First-principles data

the reaction Al(CH3)3Cl* + Cu* → Al(CH3)2Cl* + Cu(CH3)* on Al/Cu-terminated θ-CuAl2(101) / harmonic transition-state theory on RPBE//rev-vdW-DF2 (remark: the barrier may be too low, as DFT didn't follow the whole path; a lower minimum lies just before the saddle) / log10 of the forward rate constant in site⁻¹ s⁻¹ at 200 °C and unit coverages: 8.8 / log10 of the forward rate constant in site⁻¹ s⁻¹ at 300 °C and unit coverages: 9.5 / log10 of the forward rate constant in site⁻¹ s⁻¹ at 400 °C and unit coverages: 9.9
Al(C2H5)Br(ads) → Al(C2H5)(ads) + Br(ads) on Al-terminated D023-ZrAl3(110) / harmonic transition-state theory on rev-vdW-DF2 (remark: this method missed its lab check on barriers) / decadic logarithm of the forward rate coefficient in s⁻¹ at 200 °C: 11.7 / decadic logarithm of the forward rate coefficient in s⁻¹ at 300 °C: 11.9 / decadic logarithm of the forward rate coefficient in s⁻¹ at 400 °C: 11.9 / log10(k_rev/s⁻¹) at 300 °C, per site at unit coverages: 11.1
elementary step SiH3N(CH3)2* + * → N(CH3)2* + SiH3* on Mo(111) / harmonic transition-state theory on RPBE//rev-vdW-DF2 (remark: it probably has a faster way to split; no saddle was found on the path) / decadic logarithm of the forward rate coefficient in s⁻¹ at 200 °C: 7.6 / decadic logarithm of the forward rate coefficient in s⁻¹ at 300 °C: 8.6 / decadic logarithm of the forward rate coefficient in s⁻¹ at 400 °C: 9.3 / log10(k_rev/s⁻¹) at 300 °C, per site at unit coverages: -2.5 / log10 of the reactive sticking coefficient at 300 °C: -0.1
Al(C2H5)3_ads → Al(C2H5)2_ads + C2H5_ads on the Al/Ir-terminated (110) face of IrAl (areal density of preadsorbed Ir = 15.6 nm⁻²), 1.02 nm² cell / harmonic transition-state theory on optB88-vdW//rev-vdW-DF2 (remark: the same calculation in rev-vdW-DF2 missed its lab check on clean surfaces' barriers; a bond is so stretched that an adsorbate may be little more than its pieces; an adsorbed state may be short-lived; it may split as it lands; no saddle, as the path falls straight to the products; may be too fast, as any rise to the separated fragments isn't counted) / decadic logarithm of the forward rate coefficient in s⁻¹ at 200 °C: 11.0 / decadic logarithm of the forward rate coefficient in s⁻¹ at 300 °C: 11.1 / decadic logarithm of the forward rate coefficient in s⁻¹ at 400 °C: 11.2
the reaction cyclo[CH(SiH2)CHCHCHCH]* → cyclo[CH(SiH)CHCHCHCH]* + H* on Si/Ti-terminated C54-TiSi2(131) (axes a < b < c) / harmonic transition-state theory on optB88-vdW//rev-vdW-DF2 (remark: the same calculation in rev-vdW-DF2 missed its lab check on barriers; an adsorbate has partly split) / decadic logarithm of the forward rate coefficient in s⁻¹ at 200 °C: 8.8 / decadic logarithm of the forward rate coefficient in s⁻¹ at 300 °C: 9.6 / decadic logarithm of the forward rate coefficient in s⁻¹ at 400 °C: 10.1
reaction Si2H6* → 2 SiH3* on Ni/Si-terminated NiSi(010) (axes b < a < c) / harmonic transition-state theory on r2SCAN+rVV10//rev-vdW-DF2 (remark: the same calculation in rev-vdW-DF2 missed its lab check on barriers; an adsorbate has partly split) / decadic logarithm of the forward rate coefficient in s⁻¹ at 200 °C: 8.5 / decadic logarithm of the forward rate coefficient in s⁻¹ at 300 °C: 9.3 / decadic logarithm of the forward rate coefficient in s⁻¹ at 400 °C: 9.8
scission of surface-bound HCOOH into surface-bound HCO and OH on Ir(111) predosed with Cl to 7.8 atoms/nm², 1.03 nm² cell / harmonic transition-state theory on RPBE//rev-vdW-DF2 (remark: the layer rearranges into a higher form than its reference, and a lower one may exist; the search may have missed a lower arrangement of the layer) / decadic logarithm of the forward rate coefficient in s⁻¹ at 200 °C: -12.3 / decadic logarithm of the forward rate coefficient in s⁻¹ at 300 °C: -8.4 / decadic logarithm of the forward rate coefficient in s⁻¹ at 400 °C: -5.6 / log10(k_rev/s⁻¹) at 300 °C, per site at unit coverages: 5.7 / log10(sr) at 300 °C, with sr the reactive sticking coefficient without blocking by the layer: -24.7
the reaction CH3CH2OH* → CH2CH2OH* + H* on Rh(111) precovered with 3.0 CH2CHCH2 per nm², 1.01 nm² cell / harmonic transition-state theory on r2SCAN+rVV10//rev-vdW-DF2 (remark: the same calculation in rev-vdW-DF2 missed its lab check on clean surfaces' barriers; the slab's lower magnetic state isn't used) / decadic logarithm of the forward rate coefficient in s⁻¹ at 200 °C: 4.6 / decadic logarithm of the forward rate coefficient in s⁻¹ at 300 °C: 5.8 / decadic logarithm of the forward rate coefficient in s⁻¹ at 400 °C: 6.7 / log10(k_rev/s⁻¹) at 300 °C, per site at unit coverages: 6.6